{"compound": "hexagonal Hf4InC2As", "space_group": "#187", "method": "GGA-PBEsol", "N(E) within ~0.2 eV of EF [states/eV per atom]": 0.395}
{"compound": "Pd3CoPtNi5", "space_group": "Pm", "method": "r²SCAN", "N(E) within ~0.2 eV of EF [states/eV per atom]": 1.000, "spin polarisation near the Fermi level [%]": -70.67, "largest atomic spin magnetic moment [Bohr magnetons]": 2.018}
{"compound": "V6N", "space_group": "P-31m", "method": "OFR2", "N(E) within ~0.2 eV of EF [states/eV per atom]": 1.320}
{"compound": "trigonal SnC (tin carbide)", "space_group": "#156", "method": "r²SCAN", "N(E) within ~0.2 eV of EF [states/eV per atom]": 0.207}
{"compound": "rhombohedral In3Te4", "space_group": "#166", "system": "+3% uniaxial strain parallel to [0001]", "method": "HSE06+D3(BJ)", "N(E) within ~0.2 eV of EF [states/eV per atom]": 0.182, "strain energy per atom [meV/atom]": 3.286, "σ_uniaxial (tensile > 0) [GPa]": 1.150}
{"compound": "HfZrTaO6", "space_group": "I4mm", "method": "r²SCAN", "N(E) within ~0.2 eV of EF [states/eV per atom]": 0.541}
{"compound": "Zr3Ru3GeSi2", "space_group": "P-62m", "method": "r2SCAN+SOC", "N(E) within ~0.2 eV of EF [states/eV per atom]": 0.448}
{"compound": "hexagonal CaNi3Si2", "space_group": "#191", "system": "+2% (10-10) biaxial strain", "method": "TPSS", "N(E) within ~0.2 eV of EF [states/eV per atom]": 0.629}